DFT results

[GGA-PBEsol] β-USi2 (P6/mmm), +2% biaxial strain in the (10-10) plane: magnetic moment = 0.53 Bohr magnetons per atom